When Rb3CuAu2S3 [P21/m] is calculated with r²SCAN+rVV10, the net moment is 0.00 μB/atom.